When MgLi$_2$As$_2$ (C2/m) is calculated with r2SCAN+rVV10, the energy relative to competing phases is 100 meV atom⁻¹ and the density of states at the Fermi level is 0.01 per eV per atom. We ran hybrid DFT (HSE06) on B2O2S (R32) and found that its calculated minimum vertical gap between the valence and conduction bands is 5.22 eV. When Ir$_3$TiO$_8$ (P2) is calculated with DFT (r2SCAN), the calculated energy band gap is 0.00 eV. When MoZr$_3$N$_6$ (R3) is calculated with DFT (r2SCAN), the E$_{form}$ is -1.28 eV atom⁻¹. We ran DFT (r2SCAN) on CrY$_2$C$_2$ (Pnma) (remark: the magnetic order is undecided) and found that its maximum local magnetic moment is 0.80 μB, its μ_0M_s is 0.00 T, its abs((N_↑ − N_↓)/(N_↑ + N_↓)) at E$_F$ is 0.00 % and its ferromagnetic stabilization energy relative to the lowest competing magnetic order is -2 meV per magnetic atom. When CuP (I4/mmm) (no spin) is calculated with r2SCAN+rVV10, the V/N is 16.9 Å³/atom. We ran DFT (r2SCAN) on the (101) surface of Ti2P (Pnma) and found that its E$_{surf}$ is 2.02 J/m2. When CrHfAs (Pnma) is calculated with DFT (PBEsol), the E$_{form}$ is -0.63 eV atom⁻¹. When Al$_3$NTe$_3$ (C222$_1$) is calculated with the learned potential PET-MAD, at its own relaxed structure and not DFT's, the volume V after geometry optimisation with a machine-learned force field is 23.48 Å³/atom, the ML-potential energy of formation for structures optimised with the same potential is -0.582 eV atom⁻¹ and the MLIP energy above competing phases (MLIP-relaxed structures) is 291 meV atom⁻¹. When Ca$_2$GeSiO$_6$ (P2$_1$/c) is calculated with DFT (r2SCAN), the magnetization M is 0.00 Bohr magnetons per atom. We ran DFT (r2SCAN) on a (10-11)-oriented Fe$_3$GdB$_2$ surface (P6/mmm) and found that its E$_{surf}$ is 2.03 J/m2. When Lu2NiO4 (Cmc21) is calculated with r2SCAN+U (remark: the magnetic order is undecided), the magnetization M is 0.29 Bohr magnetons per atom. When PtSnS2 (Pmc21) (no spin) is calculated with r2SCAN+rVV10, the calculated density is 7.70 g/cm^3 and the cohesive energy E$_c$ is 4.42 eV atom⁻¹. When orthorhombic FeCsO$_2$ is calculated with hybrid DFT (HSE06), the calculated minimum vertical gap between the valence and conduction bands is 4.83 eV, the calculated density is 4.94 g/cm^3 and the energy relative to competing phases is -118 meV atom⁻¹. We ran r2SCAN+rVV10 on SnCdBaTe$_4$ (Ama2) and found that its V/N is 38.3 Å³/atom. We ran r2SCAN+rVV10 on In2GeSe2 (P3m1) and found that its magnetization M is 0.00 Bohr magnetons per atom.